Na_Mo defect in a free-standing 2H-MoS2 monolayer by rev-vdW-DF2 (remark: a lower bound, as the guest's own compounds aren't counted; not checked against measurements) -> formation energy when neutral (Mo-rich, with Na from bcc Na) 5.55 eV, formation energy when neutral (S-rich, with Na from bcc Na) 2.87 eV
Ge_S defect in a free-standing 2H-WS2 monolayer by HSE06 hybrid DFT (remark: a lower bound, as the guest's own compounds aren't counted; not checked against measurements) -> formation energy when neutral (W-rich, with Ge from diamond-structure Ge) 2.41 eV, formation energy when neutral (S-rich, with Ge from diamond-structure Ge) 3.78 eV
Ge_W defect in a free-standing 2H-WSe2 monolayer by rev-vdW-DF2 (remark: a lower bound, as the guest's own compounds aren't counted; not checked against measurements) -> formation energy when neutral (W-rich, with Ge from diamond-structure Ge) 4.02 eV, formation energy when neutral (Se-rich, with Ge from diamond-structure Ge) 2.54 eV
Re on Mo's site in free-standing monolayer 2H-MoTe2 by HSE06 hybrid DFT (remark: a hybrid suits the metal reservoir poorly; not checked against measurements) -> formation energy when neutral (from hcp Re and bcc Mo) 1.36 eV
N interstitial inside the layer of free-standing monolayer 2H-MoSe2 by r²SCAN+rVV10 (remark: the same atoms are lower as another defect; not checked against measurements) -> formation energy when neutral (from N2 gas) 2.89 eV
C on B's site beside C on N's site in free-standing monolayer h-BN by r²SCAN+rVV10 (remark: not checked against measurements) -> formation energy when neutral (from graphite, α-B and N2 gas) 4.95 eV
Be on Sn's site in free-standing monolayer 1T-SnS2 by rev-vdW-DF2 (remark: a lower bound, as the guest's own compounds aren't counted; not checked against measurements) -> formation energy when neutral (Sn-rich, with Be from hcp Be) 0.71 eV, formation energy when neutral (S-rich, with Be from hcp Be) -0.40 eV